Computed values

Compound	Space group	System	Functional	Remark	m_e* [m_0]
Na5BiO5	C2/m	-	r2SCAN meta-GGA	-	0.42
Pb6Zn4Se4TeS5	Pm	-	DFT (PBEsol)	-	0.21
calcite-type indium orthoborate	-	ε = +2% along [1-100], all other strain components zero	GLLB-SC	-	0.45
InPF6	R-3	-	HSE06 hybrid DFT	-	0.74
Ba2PbTe3	P-3m1	+2% equibiaxial strain in (0001), other strain components zero	r2SCAN meta-GGA	-	0.30
titanite-type CaGe2O5	C2/c	+3.6% shear strain between [100] and [010]	r2SCAN meta-GGA	-	0.35
SiBr4	I-43m	at 2 GPa	TASK	-	1.49
Hf2Ni2GaBi	P-4m2	-	r2SCAN meta-GGA	doubtful	0.48
TeAsCl	P3m1	-	PBEsol+D3(BJ)	-	0.17
K3Li2Nb5O15	P4/mbm	(110) biaxial strain, ε = +3%	HSE06 hybrid DFT	-	0.53
C6H4S4	P21/c	at 6 GPa	r2SCAN+D3(BJ)	-	0.93
KAg3ZnC6N6	P312	at the lattice parameters of KAg3CdC6N6	r2SCAN meta-GGA	doubtful: it relaxed to a cell whose proportions differ from the given one's by over 8%	0.65